* Ge8SSe2Te5 (Pm): hybrid DFT (HSE06) cell parameter a 9.963 Å, length of lattice vector b 4.063 Å, c 11.03 Å